First-principles data

Ca$_2$BeO$_3$ (Cmcm, orthorhombic) / r²SCAN / energy of formation -3.0 eV/atom